bare Ru(0001), reaction Ru(tmm)(CO)3 → Ru(tmm)(CO)2* + CO* (Ru(tmm)(CO)3 = tricarbonyl(trimethylenemethane)ruthenium) at a full inhibitor layer of pyridine (bound by pyridine → pyridine*; 2.5 per nm²), less one molecule per cell,, 1.57 nm² cell by r²SCAN+rVV10 (remark: not checked against measurements) => transition-state energy (relative to the separated reactants) -3.64 eV, shift of the transition-state energy by the inhibitor (inhibited less uninhibited surface, each at its best site) 0.30 eV, reaction energy (from the separated reactants to the adsorbed products) -3.69 eV
a-Si3N4 with 4.3 NH2/nm² and 4.3 NH/nm², reaction N-H* + Ru(tmm)(CO)3 → N-Ru(CO)3(tmm·H)* (Ru(tmm)(CO)3 = tricarbonyl(trimethylenemethane)ruthenium) at a full inhibitor layer of 2,2,6,6-tetramethyl-3,5-heptanedione (enol) (bound by Hthd + NH2* → C11H19O2* + NH3; 1.7 per nm²), less one molecule per cell,, surface cell area 1.16 nm² by HSE06-D3(BJ)//r²SCAN+rVV10 (remark: not checked against measurements; from a constrained structure, not a true saddle; its edge-sharing tetrahedra may be unusually reactive; one patch of a glass that a learned potential made; the reference layer relaxed to a lower form; the slab has a lower form; the true top may be higher) => transition-state energy (relative to the separated reactants) 0.42 eV, activation barrier (from the adsorbed state) 1.21 eV, shift of the transition-state energy by the inhibitor (inhibited less uninhibited surface, each at its best site) 0.07 eV
clean tungsten (110) surface, reaction Mo(CO)6 → Mo(CO)5* + CO* at a full inhibitor layer of iodoethane (bound by EtI → C2H4* + I* + ½ H2; 2.7 per nm²), surface cell area 1.48 nm² by r²SCAN+rVV10 (remark: not checked against measurements; from a constrained structure, not a true saddle; the inhibitors move aside, over an unknown barrier; the top may be a constrained point on the way into the layer) => transition-state energy (relative to the separated reactants) 0.04 eV, shift of the transition-state energy by the inhibitor (inhibited less uninhibited surface, each at its best site) 5.64 eV
dried amorphous SiO2, with strained, exposed Si and 1.4 free OH per nm², reaction O-H* + HfCl4 → O-HfCl3* + HCl at a full inhibitor layer of aniline (bound by aniline → C6H6N* + H*; 1.4 per nm²), less one molecule per cell,, 1.45 nm² cell by optB88-vdW//r²SCAN+rVV10 (remark: not checked against measurements; one patch of a glass that a learned potential made; the slab has a lower form) => transition-state energy (relative to the separated reactants) -0.21 eV, activation barrier (from the adsorbed state) 1.15 eV, shift of the transition-state energy by the inhibitor (inhibited less uninhibited surface, each at its best site) 0.21 eV, reaction energy (from the separated reactants to the adsorbed products) -0.80 eV, reaction energy (from the separated reactants to the separated products) -0.26 eV
amorphous Al2O3 with 7.2 OH per nm², reaction O-H* + MoO2Cl2 → O-MoO2Cl* + HCl at a full inhibitor layer of 1-octanethiol (bound by OctSH + OH* → C8H17S* + H2O; 4.5 per nm²), 1.11 nm² cell by r²SCAN+rVV10 (remark: not checked against measurements; an unconfirmed saddle; one patch of a glass that a learned potential made; the slab has a lower form) => transition-state energy (relative to the separated reactants) 1.25 eV, activation barrier (from the adsorbed state) 1.66 eV
amorphous HfO2 with 6.7×10¹⁴ OH/cm², reaction O-H* + Ru(tmm)(CO)3 → O-Ru(CO)3(tmm·H)* (Ru(tmm)(CO)3 = tricarbonyl(trimethylenemethane)ruthenium) at a full inhibitor layer of 3-hexyne (bound by hexyne + H* → C6H11*; 2.5 per nm²), surface cell area 1.19 nm² by HSE06-D3(BJ)//r²SCAN+rVV10 (remark: not checked against measurements; one patch of a glass that a learned potential made) => transition-state energy (relative to the separated reactants) 2.31 eV, activation barrier (from the adsorbed state) 2.91 eV, shift of the transition-state energy by the inhibitor (inhibited less uninhibited surface, each at its best site) 1.91 eV, reaction energy (from the separated reactants to the adsorbed products) 0.99 eV
bare TiN(100), reaction MoCl5 → MoCl4* + Cl* at a full inhibitor layer of acetylacetone (enol) (bound by Hacac → C5H7O2* + ½ H2; 3.4 per nm²), less one molecule per cell,, 1.78 nm² cell by r²SCAN+rVV10 (remark: not checked against measurements; an unconfirmed saddle) => transition-state energy (relative to the separated reactants) -3.40 eV, activation barrier (from the adsorbed state) 0.39 eV, shift of the transition-state energy by the inhibitor (inhibited less uninhibited surface, each at its best site) 2.23 eV
clean molybdenum (110) surface, reaction MoO2Cl2 → MoO2Cl* + Cl* at a full inhibitor layer of ethanethiol (bound by EtSH → C2H5S* + ½ H2; 5.9 per nm²), surface cell area 1.54 nm² by rev-vdW-DF2//r²SCAN+rVV10 (remark: not checked against measurements; the top may be a constrained point on the way into the layer) => transition-state energy (relative to the separated reactants) 0.16 eV